1. CuMn5Te8 [F-43m]: r2SCAN+rVV10 energy of formation -0.41 eV per atom
2. monoclinic Sr3Rh4Ga2 [C2/m]: DFT (r2SCAN) energy of formation -0.53 eV per atom
3. orthorhombic ScRuPdZn [Pmmm]: DFT (r2SCAN) energy of formation -0.60 eV per atom
4. tetragonal Sc4MgCu5 [P4/mmm]: DFT (r2SCAN) energy of formation -0.23 eV per atom
5. cubic CsPa2O6 [Fd-3m]: DFT (r2SCAN) energy of formation -3.21 eV per atom
6. orthorhombic K2LiLuAs2 [Ibam]: r2SCAN+rVV10 energy of formation -0.97 eV per atom
7. tetragonal Li2BaGeS4 [I-42m]: DFT (r2SCAN) energy of formation -1.46 eV per atom
8. orthorhombic SmRhGe [Pnma]: DFT (r2SCAN) energy of formation -1.01 eV per atom
9. Cs2Ag2ZrSe2S2 [C2]: r2SCAN+rVV10 energy of formation -1.20 eV per atom
10. triclinic C20H20F6O4PS12 [P-1]: r2SCAN+rVV10 energy of formation -0.38 eV per atom
11. rhombohedral LiAuF2 [R-3m]: DFT (r2SCAN) energy of formation -1.99 eV per atom
12. rhombohedral Li4Y3ScS8 [R-3m]: DFT (r2SCAN) energy of formation -2.09 eV per atom